4H-SiC [P63mc], B on Si's site next to B on Si's site, 4H polytype, charge -1, spin 1/2, on the hexagonal site of Si and the hexagonal site of Si, about C1 symmetry, nucleus: C with 1 B at 1.66 Å and 3 Si at 1.89 to 1.92 Å, 3.17 Å from the atom with the most spin | r2SCAN on HSE06 geometries (remark: in a test radical the isotropic part was over 25% off the all-electron value) | A_iso(¹³C): 11.7 MHz | anisotropic ¹³C HFC A_aniso (A∥ = A_iso + 2A_aniso): 3.27 MHz